dissociation of adsorbed SiH₂I into adsorbed SiHI and H on the Co/Si-terminated CoSi₂(110) surface; RPBE//rev-vdW-DF2 (remark: not checked against measurements); ΔE_rxn (species adsorbed separately) 0.12 eV
non-crystalline SiO₂ bearing 4.1 surface OH groups per nm², reaction O-H* + O-Sn(OH)3* → (O)2Sn(OH)2* + H2O (condensation; following O-H* + SnCl4 → O-SnCl3* + HCl and then O-SnCl3* + H2O → O-SnCl2(OH)* + HCl and then O-SnCl2(OH)* + H2O → O-SnCl(OH)2* + HCl and then O-SnCl(OH)2* + H2O → O-Sn(OH)3* + HCl; the grafted Sn is bonded to one O and one OH of the surface), calculated in a cell of 1.45 square nanometers; HSE06-D3(BJ)//r²SCAN+rVV10 with a CCSD(T) cluster correction (remark: not checked against measurements; one patch of a glass that a learned potential made); energy of reaction including desorption of the gaseous product 0.44 eV; reaction energy excluding product desorption -0.35 eV; desorption energy E_des of the gaseous product 0.79 eV
reaction Ta((CH3)3CN)(N(CH3)2)(NH3)* → Ta((CH3)3CN)(N(CH3)2)(NH2)* + H* on N-terminated ε-TaN(10-11); RPBE//rev-vdW-DF2 (remark: this method puts whole depositions too far uphill); ΔE_rxn (species adsorbed separately) -1.46 eV
reaction (Cp)* → cyclo[CCHCHCHCH]* + H* on Si-terminated hexagonal MoSi2(10-11); r²SCAN+rVV10//rev-vdW-DF2 (remark: not checked against measurements); ΔE_rxn (species adsorbed separately) -0.72 eV